rhombohedral BaCdS₂O₈ (R-3)
functional: MACE-MPA-0 (machine-learned potential)
elastic constant C44: 28.63 GPa
Poisson's ratio (Hill average): 0.283
longitudinal speed of sound in a polycrystal: 4.182 km/s
transverse speed of sound in a polycrystal: 2.302 km/s
elastic Debye temperature: 315.0 K

tetragonal MgRh₂AgB (P4/mmm)
functional: SevenNet-l3i5 (machine-learned potential)
elastic constant C44: 7.44 GPa
Poisson's ratio (Hill average): 0.399
longitudinal speed of sound in a polycrystal: 4.845 km/s
transverse speed of sound in a polycrystal: 1.984 km/s
elastic Debye temperature: 272.8 K

tetragonal Ga₂SnS (I-42d)
functional: DFT-LDA
elastic constant C44: 38.64 GPa
highest zone-centre vibration of the computed cell: 273.3 cm⁻¹
Poisson's ratio (Hill average): 0.280
longitudinal speed of sound in a polycrystal: 4.356 km/s
transverse speed of sound in a polycrystal: 2.408 km/s
elastic Debye temperature: 277.6 K

rhombohedral BaNiSn₂ (R-3m)
functional: MACE-MPA-0 (machine-learned potential)
elastic constant C44: 32.99 GPa
Poisson's ratio (Hill average): 0.260
longitudinal speed of sound in a polycrystal: 3.486 km/s
transverse speed of sound in a polycrystal: 1.985 km/s
elastic Debye temperature: 218.8 K

tetragonal ScHfZr₂N (P4/mmm)
functional: PET-MAD-S 1.6 (machine-learned potential)
elastic constant C44: 63.78 GPa
Poisson's ratio (Hill average): 0.273
longitudinal speed of sound in a polycrystal: 4.960 km/s
transverse speed of sound in a polycrystal: 2.772 km/s
elastic Debye temperature: 345.7 K

trigonal Nb₂W₂MoC₅ (P3m1)
functional: PET-OMat-S (machine-learned potential)
elastic constant C44: 150.4 GPa
Poisson's ratio (Hill average): 0.261
longitudinal speed of sound in a polycrystal: 7.266 km/s
transverse speed of sound in a polycrystal: 4.135 km/s
elastic Debye temperature: 615.6 K

tetragonal Zn₂Sc₂Zr (I4/mmm)
functional: SevenNet-l3i5 (machine-learned potential)
elastic constant C44: 27.00 GPa
Poisson's ratio (Hill average): 0.360
longitudinal speed of sound in a polycrystal: 4.317 km/s
transverse speed of sound in a polycrystal: 2.018 km/s
elastic Debye temperature: 248.2 K

rhombohedral InAsO₂ (R-3m)
functional: SevenNet-l3i5 (machine-learned potential)
elastic constant C44: 28.29 GPa
Poisson's ratio (Hill average): 0.411
longitudinal speed of sound in a polycrystal: 5.868 km/s
transverse speed of sound in a polycrystal: 2.281 km/s
elastic Debye temperature: 308.7 K